Calculated properties

Calculations on the recoil ejection of W from the surface of pristine tungsten (110) surface (kick along the outward normal to the W atom, which has 10 W-W bonds to the surface and is outermost, 0.85 nm² cell at 0 K) with r2SCAN meta-GGA yield a mean length of its W-W bonds to the surface (before the kick) of 2.88 Å, a Bader partial charge on the recoil tungsten atom before it is kicked of -0.06 e and a mean Bader charge ⟨q_W⟩ of its bonding partners before the recoil of -0.01 e.